DFT results

Calculations on the (11-20) surface of B8 AlP (slab thickness = 7.2 Å) with GGA-PBEsol yield an electronic DOS in a window of about ±0.4 eV centered on the Fermi energy of 0.241 states/eV per atom.